1. Al3PAsSb (Cm), biaxially strained by +1.5% in the (001) plane: PBEsol (remark: without LO-TO splitting) highest-frequency Γ mode without LO–TO splitting 403 cm-1
2. ordered AlSe0.75S0.25 (P3m1), biaxially strained by -0.8% in the (0001) plane: PBE+D3(BJ) (remark: without LO-TO splitting) highest-frequency Γ mode without LO–TO splitting 476 cm-1
3. Pb2ZrTiO6 (P4mm), -2.4% biaxial strain in the (001) plane: PET-OMat-S (machine-learned potential) (remark: without LO-TO splitting) highest-frequency Γ mode without LO–TO splitting 823 cm-1
4. Sr2SnPbO6 (P4/mmm): PBE (remark: without LO-TO splitting) highest-frequency Γ mode without LO–TO splitting 674 cm-1
5. MoRh (R-3m), biaxially strained by +2% in the (0001) plane: PBE (remark: without LO-TO splitting) highest-frequency Γ mode without LO–TO splitting 170 cm-1
6. orthorhombic ZnSiN2 (Pna2_1), +0.75% [100] uniaxial strain: PBEsol (remark: without LO-TO splitting) highest-frequency Γ mode without LO–TO splitting 920 cm-1
7. ordered HgS0.4Se0.4Te0.2 (R3m): Stillinger-Weber (force field) (remark: without LO-TO splitting) highest-frequency Γ mode without LO–TO splitting 334 cm-1
8. InBAsSb (R3m): PET-OMat-S (machine-learned potential) (remark: without LO-TO splitting) highest-frequency Γ mode without LO–TO splitting 656 cm-1
9. CoB (Cmcm), +1.2% [100] uniaxial strain: PBE (remark: without LO-TO splitting) highest-frequency Γ mode without LO–TO splitting 693 cm-1
10. Ag2CuSn (Fm-3m): PET-OMat-S (machine-learned potential) (remark: without LO-TO splitting) highest-frequency Γ mode without LO–TO splitting 134 cm-1
11. TiS2, free-standing 2D crystal: PBEsol (remark: without LO-TO splitting) highest-frequency Γ mode without LO–TO splitting 386 cm-1
12. ordered Hg0.25Zn0.75S (P3m1): MACE-MPA-0 (machine-learned potential) (remark: without LO-TO splitting) highest-frequency Γ mode without LO–TO splitting 315 cm-1